At the r²SCAN level, CuY₃Te₅(021) (space group Cmcm) shows a surface energy of 0.4 J/m2.

At the r²SCAN level, Pd₃CoAs₂(10-12) (space group P-62m) (no spin) shows a surface energy of 1.1 J/m2.

At the r2SCAN+rVV10 level, BiNa(101) (space group P4/mmm) shows a surface energy of 0.4 J/m2.

According to r2SCAN+rVV10, the (011) surface of SrHfS4 (space group P21) (remark: may be polar) has a surface energy of 0.7 J/m2.

According to r²SCAN, the (001) surface of BaCu2S2 (space group I41/amd) (remark: may be polar) has a surface energy of 0.9 J/m2.

According to r2SCAN+rVV10, the (01-13) surface of CuSbSe2 (space group P3m1) has a surface energy of 0.4 J/m2.

At the r²SCAN level, Ga₅Cu₃Mn₈(110) (space group P4/mmm) shows a surface energy of 1.5 J/m2.

At the r²SCAN level, V₂CrO₇(001) (space group I-4m2) (remark: perhaps lowered by a distortion) shows a surface energy of 0.9 J/m2.

According to r²SCAN, a (111)-oriented surface of ruthenia (RuO₂) (space group Pa-3) has a surface energy of 1.5 J/m2.

According to r²SCAN, Ga₃CrV₅N₃(100) (space group C2/m) has a surface energy of 1.6 J/m2.

At the r²SCAN level, Zn₂Re₆Zr₃Hf(0001) (space group P3m1) shows a surface energy of 1.6 J/m2.

At the r2SCAN+rVV10 level, NiAs-type chromium monoselenide(11-20) shows a surface energy of 0.8 J/m2.

At the r²SCAN level, the (001) surface of Zr3Ta2Ga2Si (space group Cmcm) shows a surface energy of 2.3 J/m2.

According to r²SCAN, a (110)-oriented surface of niobium(IV) oxide (NbO₂) (space group I4₁/a) has a surface energy of 1.1 J/m2.

According to r²SCAN, Be₂IrMn(210) (space group Fm-3m) has a surface energy of 2.5 J/m2.

According to r²SCAN, alpha-gallium sesquioxide(0001) (space group R-3c) has a surface energy of 1.2 J/m2.

At the r²SCAN level, TaAg₂SbO₆(013) (space group Imma) (remark: may be polar) shows a surface energy of 1.1 J/m2.

According to r2SCAN+U, GaMnGdSrO₆(100) (space group P2₁) has a surface energy of 1.5 J/m2.

According to r²SCAN, NiK₂As₂(110) (space group Cmcm) (no spin) has a surface energy of 0.3 J/m2.

According to r²SCAN, the (02-21) surface of Co2AlSi2 (space group P3m1) (no spin) has a surface energy of 2.1 J/m2.

At the r²SCAN level, Sn₅Mn₈Ti₃(321) (space group Pm-3m) shows a surface energy of 1.2 J/m2.

According to r2SCAN+U, LiNbO3-type manganese metatitanate(01-15) has a surface energy of 1.3 J/m2.

At the r²SCAN level, TiPtO₄(100) (space group Cmmm) shows a surface energy of 1.5 J/m2.

At the r²SCAN level, Be₄Ge₅As₆Po(110) (space group F-43m) shows a surface energy of 0.9 J/m2.

According to r²SCAN, Re₃La₂O₉(10-12) (space group P6₃/m) (remark: may be polar) has a surface energy of 1.3 J/m2.

At the r2SCAN+rVV10 level, Mo₂AgAsS₃(001) (space group Pm) (remark: may be polar) shows a surface energy of 0.7 J/m2.

At the r²SCAN level, Nb₄TiTe₈(10-11) (space group P6₃/mmc) shows a surface energy of 0.6 J/m2.

According to r²SCAN, PdNi₃P₂(0001) (space group P-62m) (no spin) has a surface energy of 1.2 J/m2.

At the r²SCAN level, the (210) surface of γ′-Fe4N (space group Pm-3m) shows a surface energy of 2.0 J/m2.

According to r²SCAN, A15 GaNb₃(111) has a surface energy of 2.0 J/m2.

According to r²SCAN, Ni₃FeGe₄(11-1) (space group Pm) has a surface energy of 1.5 J/m2.

According to r²SCAN, Co₄Mn₂SiAs(103) (space group I4₁/amd) has a surface energy of 2.1 J/m2.